Computed values

According to r2SCAN, trigonal NaPtTeO6 (P-31c) has a calculated band gap in the semiconducting spin channel of 3.00 eV.
At the r2SCAN level, orthorhombic Ba6Rh5O16 (Cmce) shows a calculated band gap in the semiconducting spin channel of 0.48 eV.
At the r2SCAN level, LiLa2PdO6 (P21/c) shows a calculated band gap in the semiconducting spin channel of 2.54 eV.
According to r2SCAN, orthorhombic Li2CuRhF8 (Cmmm) has a calculated band gap in the semiconducting spin channel of 2.56 eV.
At the r2SCAN level, tetragonal Ce4AmO10 (I4/mmm) shows a calculated band gap in the semiconducting spin channel of 2.31 eV.
At the r2SCAN level, monoclinic Ta12O29(AsO4) (C2) shows a calculated band gap in the semiconducting spin channel of 3.29 eV.
At the r2SCAN level, trigonal Cs3BaTc2O8 (P-3m1) shows a calculated band gap in the semiconducting spin channel of 4.10 eV.
At the r²SCAN+rVV10 level, orthorhombic MnSeI (Pmmn) shows a calculated band gap in the semiconducting spin channel of 1.70 eV.